PBEsol gives MoCrIr6 [No. 123] a computed band gap of 0.00 eV. PBEsol predicts that TaPd2Cu [I4/mmm] has a density of states within about 0.2 eV of the Fermi energy of 0.504 states/eV per atom, an average Fermi velocity of 2.812 10⁵ m/s, a modulus of rigidity (Hill average) of 81.03 GPa, a VRH-averaged elastic modulus E of 217.1 GPa, an elastic tensor component C11 of 274.9 GPa and an elastic tensor component C12 of 217.2 GPa. PET-OMat-S (machine-learned potential) predicts that CoFeAs [No. 129] (remark: without LO-TO splitting) has a top zone-centre optical mode of 307 cm-1. MACE-MPA-0 (machine-learned potential) predicts that Al8SiCN4S2 [No. 38] (-4.5% uniaxial deformation along [100], cell otherwise fixed) has an energy difference ΔE with respect to the unstrained lattice of 18.07 meV atom⁻¹ and a stress along the uniaxial loading direction (positive for tension) of -9.394 GPa. PBEsol gives KRuBi2O6 [No. 146] (-2.4% biaxial strain parallel to (0001)) a reflectance at 589 nm of 19.92 %, a real refractive index (589 nm) of 2.233, a k at 589 nm of 0.838, a real refractive index (193 nm) of 1.849 and a k at 193 nm of 1.786. DD-RSH-CAM gives Nb2MoO8 [Cmm2] (at 7.5 GPa) a computed direct band gap of 3.623 eV. HSE06 gives α-Sn2P2O7 [P21/c] a computed band gap of 4.40 eV. PBEsol predicts that Ti5Co4Al [P4/mmm] has a mean atomic volume of 13.3 Å^3/atom.